compound; symmetry; system; functional; remark; result
bare (110) face of NiAl; -; Cl atom (bonded to Ta) of intact adsorbed TaCl5, θ = 1.08 nm⁻²; r2SCAN ΔSCF on r2SCAN+rVV10 geometries; not checked against measurements; initial-state part of the Cl 2p3/2 shift (relative to Cl bonded to Ta in gaseous TaCl5, 2.27 Å from its heavy neighbour, after adding the adsorbate-free surface's work function) -1.60 eV
C adatom on a freestanding InSe monolayer; -; -; hybrid DFT (HSE06); "the same atoms are lower as another defect; such values missed their lab check"; "ε(0/1+) − Ev 0.65 eV; donor ionization energy (0/1+) 1.61 eV; (+1/0) charge transition level relative to the vacuum level -5.78 eV; acceptor ionization energy (1-/0) 1.85 eV; Ec − ε(1-/0) 0.42 eV; (0/-1) charge transition level relative to the vacuum level -4.58 eV"
gas-phase dissociative electron attachment e⁻ + MoCl4(OtBu) → MoCl4 + OtBu⁻; -; -; ωB97M-V//ωB97X-D3(BJ); not checked against measurements; 0 K thermochemical limit for the reaction 0.64 eV
gaseous InMe3(C2H4); -; name: (ethylene)trimethylindium; ωB97M-V//ωB97X-D3(BJ); -; "C 2p character of the excess-electron orbital in the relaxed anion 83 %; In 5p character of the excess-electron orbital in the relaxed anion 5 %; RMS orbital radius of the additional electron in the relaxed negative ion 1.9 angstrom"
CaMo6S8; R-3; r2SCAN structure; DFT (PBEsol); -; "(ρ₀λ)_a, constant mean free path 37.7 ×10⁻¹⁶ Ω m²; ρλ along the c axis at constant λ 29.1 ×10⁻¹⁶ Ω m²; ρλ product (constant mean free path, from the direction-averaged conductivity) 34.3 ×10⁻¹⁶ Ω m²"
reaction dmap* + HI* → Hdmap* + I* on Ni(111); -; Hdmap: 1-dimethylamino-2-propanol, dmap: 1-dimethylamino-2-propoxide; rev-vdW-DF2; "this method missed its lab check; the path may rise further; only an estimate, as no saddle converged"; activation barrier from reactants adsorbed at infinite separation 0.61 eV
gas-phase reaction Se(iPr)2 → SeH(iPr) + propene; -; -; ωB97M-V//PBE0-D3(BJ); not checked against measurements; "heat of reaction at 298 K (ΔH, negative if exothermic) 87.6 kJ/mol; reaction free energy at 298 K and 1 bar 31 kJ/mol; reaction free energy at 500 K and 1 bar -9 kJ/mol; reaction free energy at 700 K and 1 bar -49 kJ/mol"
gas-phase electron-impact dissociative ionization e + SiFClBr₂ → SiFBr₂⁺ + Cl + 2e; -; -; CCSD(T)//ωB97X-D3(BJ); not checked against measurements; 0 K thermochemical limit for the reaction 12.58 eV
O-site N in amorphous In-Zn mixed oxide ([In]:[Zn] = 2:1); -; where the host O had bonds of 1.90 Å to Zn and 2.05 and 2.08 Å to In, Fermi level at the bottom of the conduction band, with respect to 1/2 N₂ and 1/2 O₂; HISS; "a learned potential made the glass; not checked against measurements, and a related check on crystals missed; one site in one model"; defect formation energy E^f[X^q] for q = +1 5.23 eV
reaction 3 Ir(C2H4)2Cp(g) + 5 SiH3CH3(g) → Ir3Si5(s) + 3 CpH(g) + 17/2 C2H4(g) + 17/2 H2(g); -; -; RPBE//rev-vdW-DF2; this method missed its lab check, putting depositions too far uphill; "reaction energy without zero-point or thermal corrections -1.39 eV; ΔrG at 200 °C, pi = 1 bar for every gas -9.54 eV; ΔrG at 300 °C, pi = 1 bar for every gas -11.05 eV; ΔrG at 400 °C, pi = 1 bar for every gas -12.56 eV"
near-interface O dangling bond back-bonded to three Hf for amorphous HfO₂ on monolayer MoS₂; -; 1.8 Å into the amorphous HfO2 from interface 1, total charge 0, reaction: O-H + H′2 → O-H′ + HH′; HISS; "one path at one site in one model; not checked against measurements"; "initial-state energy relative to the isolated neutral passivated site and gas-phase H₂ 0.26 eV; saddle-point energy measured from the neutral passivated site and a gas-phase H₂ molecule at infinite separation 1.19 eV; final-state energy relative to the isolated neutral passivated site and gas-phase H₂ 0.37 eV"
B_Si+H near the a-SiO₂/a-InGaZnO₄ interface (model 2); -; at a depth of 3.0 Å in amorphous SiO₂ from interface 1; DFT (r2SCAN); "one site in one model; not checked against measurements"; "dissociation energy for release of a free H atom, defect charge q = 0 in both initial and final states 5.42 eV; hydrogen binding energy (positive when bound, relative to the free atom) for EF at the top of the valence band of amorphous InGaZnO₄ 5.42 eV"
the reaction NH3* → NH2* + H* on Ru(0001) precovered with 11.8 O per nm²; -; 1.02 nm² cell; rev-vdW-DF2; this method missed its lab check on clean surfaces' barriers; "activation energy from the adsorbed reactant 1.94 eV; reverse Ea relative to isolated adsorbed products 0.62 eV; change in transition-state energy from the clean surface, with both energies relative to the gas 0.26 eV"
amorphous In-Zn oxide (In:Zn = 1:1); -; "O vacancy (charge +1; the missing O was bonded to 3 In and 1 Zn; nearest metals In at 2.1 Å, In at 2.5 Å, Zn at 2.6 Å, In at 2.9 Å and Zn at 3.4 Å)"; DFT (r2SCAN); "not checked against measurements; a learned potential made the glass; it may ionize in a larger cell; this form is never the stable one in HSE06"; "rms EPR linewidth ΔB_rms (whole pattern, In, Ga and H hyperfine structure) 414.6 mT; standard deviation of the full EPR spectrum due to In, Ga and H hyperfine splittings excluding the largest-contributing nucleus 36.8 mT; effective fraction of the ~160-atom cell over which the spin is delocalised (participation ratio) 0.052"
the gas-phase dissociative electron attachment e⁻ + AsH(NMe2) → As(NMe2)⁻ + H; -; -; PBE0-D3(BJ)//ωB97X-D3(BJ); not checked against measurements; 0 K thermochemical limit for the reaction 2.06 eV
the aqueous cleavage of the Ge-H bond of GeH(GeH3)2-H (a cluster model of germanium) by water (helped by H3PO4); -; 3 further explicit waters, etchant at 1 mol/L, direct path with no adduct; ωB97M-V/C-PCM//B3LYP-D4; this method missed its lab check; "transition-state Gibbs energy with respect to the separated reactants at 25 °C (Ge-O bond forming, Ge-H bond breaking, 3 hydrogen transfers) 174.5 kJ/mol; Gibbs free energy of the product complex relative to the separated reactants at 25 °C 38.4 kJ/mol"